surface step MoCl4* + Al* → MoCl3* + AlCl* on an Mo(110) slab carrying 14.3 preadsorbed Al atoms per nm², cell cross-section 1.12 nm^2 by rev-vdW-DF2 (remark: the barrier may be too low, as DFT didn't follow the whole path) -> r(Mo···Cl) of the scissile bond in the transition structure 3.23 Å, Cl–Al distance in the transition state, forming bond 2.23 Å, abs(ν_imag) at the TS, rigid slab 94 cm⁻¹, change in forward activation energy on including zero-point energy -0.02 eV